Simulation summary

- Ga4N3As in P3m1, #156, +3% uniaxial strain along [1-100], other dimensions held: r²SCAN (remark: without LO-TO splitting) top optical phonon 637 cm-1